tetragonal MgPd4Zn2Ga [P4/mmm, No. 123], neutral vacant Zn site (next to 4 Ga and 8 Pd), 32-atom cell, from the pure elements | hybrid DFT (HSE06) (remark: doubtful: it includes the strain energy of another functional's geometry) | E_f 1.13 eV
Pd5AgP [P4/mmm], Pt substituting for Ag, 1 in 4 | DFT (r2SCAN) | density of states N(E) averaged over approximately EF ± 0.4 eV 0.503 states/eV per atom
tetragonal CdSn8 [I4/mmm, No. 139] | DFT (PBEsol) | density of states N(E) averaged over approximately EF ± 0.4 eV 0.514 states/eV per atom
tetragonal V2MnRu3 [P4/mmm, No. 123] | DFT (r2SCAN) (remark: not the ground state) | lattice constant a 3.005 Å | cell length c 9.026 Å | crystal density 9.372 g cm⁻³ | average nearest-neighbor distance 2.560 Å | minimum distance between any two atoms 2.514 Å
monoclinic Ba4Se2IBr [P2/m, No. 10] | HISS | density of states N(E) averaged over approximately EF ± 0.4 eV 0.410 states/eV per atom
Ag2In2SeTe3 [C2] | TM | calculated largest energy gap near the Fermi level 0.349 eV | calculated energy separation between the highest filled and lowest empty states 0.349 eV
In2Ga3AsSb4 [Imm2], (010) surface, 8.8 Å film | HISS | calculated bandgap 1.04 eV
monoclinic In2GaAl5N8 [Cm, No. 8], neutral native Ga interstitial, 32-atom cell | B3LYP (remark: doubtful) | calculated largest energy gap near the Fermi level 1.278 eV | net spin magnetization integrated over the cell 0.500 μB | maximum local spin moment 0.029 μB
orthorhombic CaMgNi2In4(010) surface [Amm2, No. 38], 4.2 Å film | N12 | density of states N(E) averaged over approximately EF ± 0.2 eV 0.614 states/eV per atom
trigonal TiMnTe4 [P-3m1, No. 164], neutral antisite Ti on the Te sublattice (next to 3 Mn), 24-atom cell, from the pure elements | r2SCAN+rVV10 (remark: doubtful) | E_f 1.19 eV
monoclinic Ag7Al [C2/m, No. 12], neutral vacant Ag site (next to 10 Ag and 2 Al), 32-atom cell, Ag-rich | PET-MAD-S 1.6 (machine-learned potential) | E_f 0.84 eV
vacancy-ordered double perovskite Cs2TeBr6 [Fm-3m, No. 225], Cl atom occupying a Br lattice site, 1 in 24 | hybrid DFT (HSE06) | lattice constant a 11.17 Å | average nearest-neighbor distance at the doped site 2.534 Å | relative change in volume per atom -0.402 %
ScTa3Ru4 [P4/mmm] | rMS-RPBEl | calculated bandgap 0.00 eV
Cs2BaHg2S4 [C2/m] | AM05 (remark: doubtful: it includes the strain energy of another functional's geometry) | enthalpy of formation -0.95 eV per atom
cubic Fr2TlRhF6 [Fm-3m, No. 225], Pb atom occupying a Tl lattice site, 1 in 4 | vdW-DF2 (remark: doubtful: it includes the strain energy of another functional's geometry) | substitutional energy 0.39 eV
orthorhombic BaSrZrS2Te2 [Cmcm, No. 63] | DFT (PBEsol) | atomic volume 29.6 Å3/atom